r2SCAN meta-GGA predicts that MgCdSn2P4 (I-4) (remark: without LO-TO splitting) has a highest zone-center phonon of 363 cm⁻¹.
MACE-MPA-0 (machine-learned potential) gives BaCo2Ge2 (I4/mmm) (on the lattice of CaCo2Ge2) (remark: without LO-TO splitting) a highest zone-center phonon of 316 cm⁻¹.
HSE06 hybrid DFT predicts that Ba1 Cu1 In1 Zn1 (R3m) (remark: without LO-TO splitting) has a highest zone-center phonon of 163 cm⁻¹.
PET-MAD-S 1.6+D3(BJ) (machine-learned potential) gives AgZn2AlTe4 (I-42m) (at 1.5 GPa) (remark: without LO-TO splitting) a highest zone-center phonon of 325 cm⁻¹.
DFT (PBEsol) gives Al1 Nb6 W1 (Pm-3) (remark: without LO-TO splitting) a highest zone-center phonon of 302 cm⁻¹.
HSE12 gives Al3 Co1 Ru2 (P4/mmm) (remark: without LO-TO splitting) a highest zone-center phonon of 393 cm⁻¹.
DFT (PBEsol) predicts that Sc2Ru3Pt (R-3m) (remark: without LO-TO splitting) has a highest zone-center phonon of 304 cm⁻¹.
HSE12 gives Sc2 Se1 Sn1 (R-3m) (with the lattice vectors of Sc2GeSe) (remark: without LO-TO splitting) a highest zone-center phonon of 280 cm⁻¹.
DFT (PBEsol) gives Al4 Co1 Pt3 (R3) (at 4.5 gigapascals) (remark: without LO-TO splitting) a highest zone-center phonon of 387 cm⁻¹.
HSE06 hybrid DFT predicts that Bi1 Br6 Cs1 Mg1 (P312) (remark: without LO-TO splitting) has a highest zone-center phonon of 232 cm⁻¹.
MACE-MPA-0 (machine-learned potential) predicts that C2 La1 N1 Y2 (P-3m1) (remark: without LO-TO splitting) has a highest zone-center phonon of 410 cm⁻¹.
r2SCAN meta-GGA gives Cd1 Se4 Sn3 (P4/mmm) (strained +3% in shear between [100] and [001]) (remark: without LO-TO splitting) a highest zone-center phonon of 148 cm⁻¹.
PET-OMat-S (machine-learned potential) predicts that Cd1 Pb4 Se2 Te3 (R3m) (remark: without LO-TO splitting) has a highest zone-center phonon of 135 cm⁻¹.
PET-OMat-S (machine-learned potential) predicts that Pb3 Se1 Sn2 Te4 (I4mm) (at 1.5 gigapascals) (remark: without LO-TO splitting) has a highest zone-center phonon of 124 cm⁻¹.
r2SCAN+rVV10 gives ZrMoSe3Te (P3m1) (at 1 GPa) (remark: without LO-TO splitting) a highest zone-center phonon of 330 cm⁻¹.
MACE-MPA-0 (machine-learned potential) gives Se5 Sn1 Zn4 (Imm2) (remark: without LO-TO splitting) a highest zone-center phonon of 208 cm⁻¹.